At the r2SCAN+rVV10 level, MgZr6Al (P4/mmm) shows a density of states within about 0.4 eV of the Fermi level of 0.873 states/eV per atom. At the r2SCAN+rVV10 level, an In_Au center in cubic nickel gold sulfide (Ni4AuS8) (F-43m) (1 in 4) shows a density of states within about 0.4 eV of the Fermi level of 0.547 states/eV per atom. According to DFT (PBEsol), a Nb_Ti center in cubic Ti-Cu-Al compound TiCu2Al (Fm-3m) (1 in 8) has a density of states within about 0.4 eV of the Fermi level of 0.495 states/eV per atom. At the DFT (PBEsol) level, a Zn_Pd center (site 1 of 5) in tetragonal Nb-Pd-Ag compound NbPd14Ag (P4/mmm) (1 in 28) shows a density of states within about 0.4 eV of the Fermi level of 1.026 states/eV per atom. According to HSE12, a W_Zr center in tetragonal hafnium zirconium nickel germanide (HfZrNi2Ge4) (P4mm) (1 in 4) has a density of states within about 0.4 eV of the Fermi level of 0.392 states/eV per atom. According to DFT-LDA, Pd7Au6Sn3 (P4/mmm) has a density of states within about 0.4 eV of the Fermi level of 0.362 states/eV per atom. According to r2SCAN+SOC, SrZn3Ga (I4mm) has a density of states within about 0.4 eV of the Fermi level of 0.411 states/eV per atom. According to HSE06 hybrid DFT, tetragonal Hf-Ga-Al compound HfGaAl (P4/nmm) has a density of states within about 0.4 eV of the Fermi level of 0.346 states/eV per atom.